Computed values

Formula  Symmetry  System  Functional  Remark  Result  observed
TlCaI3  Pnma  -  PBE0  -  band gap by PBE0 4.25 eV  -
AgPaTe3  Cmcm  -  r²SCAN+rVV10  -  energy above competing phases 20 meV/atom  -
CoSi2 on Si, type A, 1/3 B in plane 2, doped to 2 × 10²⁰ cm⁻³  -  -  VASP (PBE)  -  Fermi level's depth in the slab's own bands 0.00 eV; log10 of the n-type contact resistivity -8.78 Ω cm²; log10 of the p-type contact resistivity -8.76 Ω cm²  -
Ag8Cr3O13  P-4  -  r²SCAN+U  -  formation energy -0.94 eV per atom  -
PdAuSn2  P-3m1  -  DFT-r2SCAN  -  volume 21.3 Å³ per atom  -
NbRhP  Pnma  -  DFT-r2SCAN  -  calculated band gap 0.00 eV  band gap = 0 eV (C37 (Co2Si type), a metal, no gap)
CeTi2Si  Cmcm  -  DFT-r2SCAN  -  density 5.24 g/cm³; energy above competing phases 91 meV/atom; cohesive energy 4.95 eV/atom; states at Fermi level 1.24 per eV per atom  -
Pt5CdAs  P4/mmm  -  DFT-r2SCAN  -  density 16.86 g/cm³; energy above competing phases -24 meV/atom; cohesive energy 4.92 eV/atom; states at Fermi level 0.41 per eV per atom  -
L12 TiPt3  -  -  DFT-r2SCAN  -  density 17.44 g/cm³; energy above competing phases -80 meV/atom; cohesive energy 6.35 eV/atom; states at Fermi level 0.25 per eV per atom  -
CuRhO2  P63/mmc  H_i defect  the study of a defect (r²SCAN, against HSE06's band edges)  -  defect's formation energy in mid-gap, under the growth that favours it 1.53 eV; formation energy of interstitial H⁺ at the valence-band top 0.89 eV  -
Rb2SiCl6  Fm-3m  -  r²SCAN+rVV10  -  hole mass in the heaviest direction 2.12 mₑ; holes' distance to the next band at their edge 0.00 eV; electrons' least distance to the next band, among the states near their edge 3.14 eV; holes' least distance to the next band, among the states near their edge 0.00 eV  -
MgCu2-type CeOs2  -  -  DFT-PBE  -  formation energy -0.21 eV per atom  -
ErBiGeO5  Pbca  -  DFT-r2SCAN  -  density 7.93 g/cm³; energy above competing phases -23 meV/atom  -
orthorhombic SrPbO3  Pnma  -  DFT-r2SCAN  -  net magnetic moment 0.00 μB per atom  -
4H-SiC, doped with 10^20.5 cm⁻³ Al, grown at 1725 °C with anion share 1 and 10^−1 bar of hydrogen  -  -  VASP (PBEsol with hybrid band edges)  hydrogen from H2 or its compound with the anion, whichever gives it the lower chemical potential  log10 of the holes per cm³ 17.77; acceptor level 0.354 eV; supersaturation 0.512 eV  -
LuO(OH)  Pmn21  -  DFT-r2SCAN  -  binding energy of a hydrogen-like donor 61.17 meV; orbital radius of a hydrogen-like donor 10.1 Å; static permittivity that screens a point charge 11.6  -
CsBi2F7  Pmmn  -  G0W0 with the Bethe-Salpeter equation (from r²SCAN)  -  calculated optical gap by G0W0 and the Bethe-Salpeter equation 5.87 eV; energy of the lowest direct exciton by G0W0 and the Bethe-Salpeter equation 5.87 eV; calculated binding energy of the exciton that the optical gap counts 1.03 eV  -
Na5(N3)Cl4  C2/m  -  DFT-r2SCAN  -  electronic permittivity by r2SCAN 2.36  -
ThAl2Si2  P-3m1  -  DFT-r2SCAN  -  net magnetic moment 0.00 μB per atom  -
Sr8Mn8O21  Pmm2  -  r²SCAN+U  -  volume 13.1 Å³ per atom  -
Ca5Pd2Sn  I4/mcm  -  DFT-r2SCAN  -  calculated band gap 0.00 eV  -
Ba2Ru2HgAs2  P4/mmm  -  r²SCAN+rVV10  -  volume 25.1 Å³ per atom  -
PdSi39  I-4  -  DFT-r2SCAN  -  density 2.48 g/cm³; cohesive energy 4.63 eV/atom  -
Li3OCl  R-3m  -  evGW0 from r²SCAN  -  least direct gap by evGW0 8.38 eV  -